{"formula": "gas-phase dissociation RhCp(CO)(SMe2)⁻ → Rh(CO)(SMe2) + Cp⁻", "xc": "ωB97M-V//ωB97X-D3(BJ)", "remark": "not checked against measurements", "dissociation energy at 0 K [eV]": 1.47}
{"formula": "orthorhombic Lu₅Ni₂In₄", "sg": "Pbam, no. 55", "case": "r2SCAN structure, axes c < a < b", "xc": "HSE06 + Boltzmann transport with a constant relaxation time", "remark": "the same calculation in r2SCAN missed its lab check on Hall coefficients for a constant mean free path; so anisotropic that a polycrystal's value can lie far from the mean", "ordinary weak-field Hall coefficient at 295 K (negative if electron-like) (field along a) [×10⁻¹⁰ m³/C]": -1.22, "ordinary weak-field Hall coefficient at 295 K (negative if electron-like) (field along b) [×10⁻¹⁰ m³/C]": 2.38, "ordinary weak-field Hall coefficient at 295 K (negative if electron-like) (field along c) [×10⁻¹⁰ m³/C]": -0.972, "ordinary weak-field Hall coefficient at 295 K (negative if electron-like) (averaged over directions) [×10⁻¹⁰ m³/C]": 0.065}
{"formula": "gas-phase dissociation TiCpH3 → TiH3 + Cp", "xc": "ωB97M-V//ωB97X-D3(BJ)", "remark": "not checked against measurements; unsure, as CCSD(T) disagrees", "bond dissociation energy at 0 K [eV]": 3.80}
{"formula": "[In(HO₂)(OH)(H₂O)₄]⁺(aq)", "case": "octahedral, singlet, ligand bound by 1 O, protonated at O; ligand, in any protonation state: peroxide", "xc": "B3LYP-D4/C-PCM with no outer waters", "bond length from In to the ligand's O [Å]": 2.114, "bond length from In to hydroxide [Å]": 2.048, "shortest bond length from In to water [Å]": 2.281, "longest bond length from In to water [Å]": 2.306}
{"formula": "amorphous Ta₂O₅ with 4.7 OH/nm²", "case": "reaction Ru(tmm)(CO)3 → Ru(tmm)(CO)2* + CO (Ru(tmm)(CO)3 = tricarbonyl(trimethylenemethane)ruthenium) at a full inhibitor layer of acetic acid (bound by AcOH + OH* → C2H3O2* + H2O; 3.9 per nm²), 1.27 nm² cell, gas at 10 Pa", "xc": "transition-state theory on HSE06-D3(BJ)//r2SCAN+rVV10", "remark": "not checked against measurements; an unconfirmed saddle; one patch of a glass that a learned potential made; the reference layer relaxed to a lower form; the slab has a lower form; with estimated vibrations", "Arrhenius activation energy of the reaction from the adsorbed state (250 °C) [eV]": 1.75, "log10 of the rate constant of the reaction from the adsorbed state in s⁻¹ (250 °C)": -3.7, "log10 of the reverse rate constant in s⁻¹ (250 °C)": 8.1, "log10 of the reaction probability per collision (250 °C)": -13.7}
{"formula": "orthorhombic PtSn₄", "sg": "Ccce, no. 68", "case": "r2SCAN structure, axes c < a < b", "xc": "LAK + Boltzmann transport with a constant relaxation time", "remark": "the same calculation in r2SCAN missed its lab check on Hall coefficients for a constant mean free path; a component's sign depends on the scattering that is assumed", "ordinary weak-field Hall coefficient at 295 K (negative if electron-like) (field along a) [×10⁻¹⁰ m³/C]": 4.58, "ordinary weak-field Hall coefficient at 295 K (negative if electron-like) (field along b) [×10⁻¹⁰ m³/C]": 11.3, "ordinary weak-field Hall coefficient at 295 K (negative if electron-like) (field along c) [×10⁻¹⁰ m³/C]": 14.5, "ordinary weak-field Hall coefficient at 295 K (negative if electron-like) (averaged over directions) [×10⁻¹⁰ m³/C]": 10.1}
{"formula": "gas-phase dissociative electron attachment e⁻ + Ni(EtCp)H → NiH + EtCp⁻", "xc": "B2GP-PLYP-D3(BJ)//ωB97X-D3(BJ)", "remark": "not checked against measurements; spin-contaminated", "thermochemical threshold energy at 0 K [eV]": 1.36}
{"formula": "lone chromium (Cr) atom on free-standing monolayer h-BN with an isolated B vacancy, lattice stretched 2% in both in-plane directions", "xc": "r2SCAN+rVV10", "remark": "this method missed its lab check", "binding energy (at its deepest site, against the free atom, positive if bound) [eV]": 9.20, "energy relative to the free atom (at the transition state for passing through) [eV]": -7.93, "energy relative to bulk Cr (at its deepest site) [eV]": -5.45, "energy relative to bulk Cr (at the transition state for passing through) [eV]": -4.18}
{"formula": "gas-phase dissociative electron attachment e⁻ + Zn(OH)(iPr-amd) → Zn(iPr-amd) + OH⁻", "case": "iPr-amd: N,N'-diisopropylacetamidinato", "xc": "B2GP-PLYP-D3(BJ)//ωB97X-D3(BJ)", "remark": "not checked against measurements", "thermochemical threshold energy at 0 K [eV]": 2.54}
{"formula": "hydroxylated α-Al₂O₃(0001) with a bridging OH density of 15.3 nm⁻²", "case": "band of the Mo-F stretch of F bonded to Mo (2 modes per cell) at the reacting site before the step O-MoF5* + H2O → O-MoF4(OH)* + HF (earlier: MoF6 binds at O-H and loses F as HF), 1.4 nm² cell", "xc": "r2SCAN+rVV10", "remark": "not checked against measurements", "infrared intensity (per cell, field normal to the surface) [km/mol]": 94}
{"formula": "gaseous AuCl(NH3)", "case": "name: amminechlorogold", "xc": "B2GP-PLYP-D3(BJ)//ωB97X-D3(BJ)", "remark": "not checked against measurements", "vertical ionization energy [eV]": 9.18, "adiabatic ionization energy [eV]": 9.11, "vertical electron affinity [eV]": 0.37, "adiabatic electron affinity (the anion is in loosely held pieces) [eV]": 0.37, "anion vertical detachment energy (the anion is in loosely held pieces) [eV]": 2.62}
{"formula": "amorphous In-Ga-Zn oxide (In:Ga:Zn = 3:1:2)", "case": "O atom (bonded to 3 In and 1 Zn; 3.06 Å from the defect) at an O vacancy holding two H (charge 0; as two H on metals; the missing O was bonded to 2 In, 1 Ga and 1 Zn; nearest metals In at 2.1 Å, In at 2.1 Å, Ga at 2.3 Å, Zn at 2.8 Å and Ga at 3.3 Å)", "xc": "HSE06 on r2SCAN geometries", "remark": "such values missed their lab check; a learned potential made the glass; includes a lasting rearrangement of the glass", "quadrupole coupling C_Q of ¹⁷O [MHz]": 2.74}
{"formula": "gaseous TeMe(CF3)", "case": "name: methyl(trifluoromethyl)tellurium", "xc": "ωB97M-V//ωB97X-D3(BJ)", "Te 5p share of the orbital emptied by vertical ionization [%]": 94, "root-mean-square radius of the orbital emptied by vertical ionization [Å]": 1.6}
{"formula": "gas-phase dissociative ionization e⁻ + GaCl(NMe3) → GaCl⁺ + NMe3 + 2 e⁻", "xc": "CCSD(T)//ωB97X-D3(BJ)", "remark": "not checked against measurements", "thermochemical threshold energy at 0 K [eV]": 10.54}
{"formula": "AlMe2Cl adsorbed on β-Si3N4(0001) with 6.0 OH and 6.0 NH per nm²", "case": "coverage 0.67 per nm², intact", "xc": "r2SCAN+rVV10", "remark": "not checked against measurements; the surface is metastable, as it has a lower form; a bond of the surface opens", "adsorption energy (against half a free [AlMe2Cl]2 molecule) [eV]": -0.88}
{"formula": "α-cristobalite SiO2(101) with 4.9 single silanols per nm²", "case": "reaction O-H* + SiMe3(NMe2) + NH3 → O-SiMe3* + HNMe2 + NH3 (first ligand exchange), 1.63 nm² cell", "xc": "rev-vdW-DF2//r2SCAN+rVV10", "remark": "r2SCAN+rVV10 missed its lab check on barriers; the saddle covers only part of the step", "activation barrier (from the adsorbed state) [eV]": 0.89, "transition-state energy (relative to the separated reactants) [eV]": -0.67, "reverse barrier (from the adsorbed products) [eV]": 1.43, "overall barrier (largest rise from any state to a later one, desorption included) [eV]": 1.26}
{"formula": "adsorbate-free Si(001)-(2×1)", "case": "neutral Pb atom on Si's site, 2.36 nm² cell", "xc": "r2SCAN+rVV10", "mean length of the Pb atom's bonds to the host (in the sixth atomic layer) [Å]": 2.58, "mean length of the Pb atom's bonds to the host (in the ninth atomic layer) [Å]": 2.57}
{"formula": "reaction Mo((CH3)3CN)2(N(CH3)2)(NH3)* → Mo((CH3)3CN)2(N(CH3)2)(NH2)* + H* on Mo/N-terminated β-Mo2N(001)", "xc": "harmonic transition-state theory on optB88-vdW//rev-vdW-DF2", "remark": "the same calculation in rev-vdW-DF2 missed its lab check on barriers; the program warned about an electronic state; only an estimate, as no saddle converged", "log10 of the forward rate constant in s⁻¹ (200 °C)": 7.5, "log10 of the forward rate constant in s⁻¹ (300 °C)": 8.3, "log10 of the forward rate constant in s⁻¹ (400 °C)": 8.9, "log10 of the backward rate constant in s⁻¹ (300 °C, per site at unit coverages)": -4.6}
{"formula": "CH₃C(C)C(CH)CH₃_ads → CH₃C(C)C(C)CH₃_ads + H_ads step on the Ru/Si-terminated surface of CsCl-type RuSi(110)", "xc": "harmonic transition-state theory on rev-vdW-DF2", "remark": "this method missed its lab check on barriers", "log10 of the forward rate constant in s⁻¹ (200 °C)": 10.4, "log10 of the forward rate constant in s⁻¹ (300 °C)": 10.9, "log10 of the forward rate constant in s⁻¹ (400 °C)": 11.3, "log10 of the backward rate constant in s⁻¹ (300 °C, per site at unit coverages)": 9.6}
{"formula": "Pt on Se's site in free-standing monolayer 1T-PtSe2", "xc": "r2SCAN+rVV10", "remark": "depends on the cell's size; not checked against measurements", "formation energy when neutral (from fcc Pt and solid Se) [eV]": 2.00, "formation energy when neutral (Pt-rich) [eV]": 1.47, "formation energy when neutral (Se-rich) [eV]": 3.07}
{"formula": "aqueous oxidation of the Si-Si bond of SiH(OH)-SiH2 in the ring SiH(OH)(SiH2)4 (a cluster model of amorphous silicon) by peracetic acid", "case": "3 further explicit waters, etchant at 1 mol/L, multistep oxidation", "xc": "PBE0-D3(BJ)/SMD//B3LYP-D4", "remark": "this method missed its lab check; the change with temperature is unreliable", "log10 of the Eyring rate per bond in s⁻¹ (80 °C, 1 mol/L of etchant)": -0.2}
{"formula": "(111) surface of cubic bixbyite In₂O₃, initially clean, after substitution of 2 Cl for each of 0.6 O atoms per nm²", "case": "reaction O(surface) + 2 HCl(g) → 2 Cl(surface) + H2O(g), 1.78 nm² cell", "xc": "RPA@PBEsol//r2SCAN+rVV10", "remark": "not checked against measurements", "mean reaction energy (from zero up to this coverage) [eV]": -2.91}
{"formula": "a-InGaZnO₄ (cooling rate 270 K/ps)", "case": "O atom (bonded to 2 Ga and 1 Zn; 3.36 Å from the defect) at an O vacancy holding two H (charge +2; as one H on metal and a hydroxyl; the missing O was bonded to 3 Zn; nearest metals Zn at 1.8 Å, Zn at 2.2 Å, Zn at 2.5 Å, Zn at 3.2 Å and In at 3.7 Å)", "xc": "HSE06 on r2SCAN geometries", "remark": "such values missed their lab check; a learned potential made the glass", "quadrupole coupling C_Q of ¹⁷O [MHz]": 4.52}
{"formula": "aqueous Si(NH₂)₃-NHBH₂ + HF + H₃O⁺ reaction (Si–N cleavage, SiBN cluster model)", "case": "3 further explicit waters, etchant at 1 mol/L, its parts already together, associative path", "xc": "ωB97M-V/C-PCM//B3LYP-D4", "remark": "this method missed its lab check; in ωB97M-V/SMD it lies below a neighboring minimum, so is no barrier from that side", "Gibbs energy of the second transition state relative to the separated reactants (H transfer, 25 °C) [kJ/mol]": -46.5}